## Ti–V$_{O}$–Sr complex (threefold O site) in HfO$_{2}$ at Δμ(O) = −1 eV
VASP (HSE06 single points, Freysoldt) results
adiabatic detrapping energy of the first captured electron: 2.09 eV
structural relaxation energy associated with the first electron: 1.08 eV
effective correlation energy U: 0.988 eV
E$_{binding}$: 2.96 eV